Computed values

| Crystal | Space group | Functional | DOS near E_F (about ±0.2 eV) [states/eV per atom] | Average electron speed at the Fermi level [10⁵ m/s] | ħω_p (directional average) [eV] | ρ_0λ averaged over transport directions [10⁻¹⁶ Ω m²] |
|---|---|---|---|---|---|---|
| RuNiGaSi | Pmmm | DFT-r2SCAN | 0.498 | 4.235 | 5.225 | 9.908 |